Calculated properties

At the r2SCAN level, Ti₃GeO₈ (space group Amm2) shows a modulus of rigidity of 117 GPa and an E-modulus of 299 GPa.
According to r2SCAN, ordered AlSb₀.₁₂₅As₀.₈₇₅ (space group F4̄3m) has a LTC in the direction of easiest heat flow at 300 K from the phonon Boltzmann equation at the r2SCAN level of 57.19 W/(m·K).
At the r2SCAN level, TiTc₂Bi (space group Fm3̄m) shows a D_calc of 11.40 g/cm3, a decomposition energy (negative if stable) of 316 meV atom⁻¹ and an electronic DOS g(E_F) of 0.59 per eV per atom.
At the r2SCAN level, Y₆AlSi₂ (space group Immm) shows a formation enthalpy of -0.57 eV atom⁻¹.